Computed values

PBEsol predicts that ordered SrTe₀.₂₅Se₀.₇₅ (R-3m) has an average volume per atom of 31.2 Å3/atom.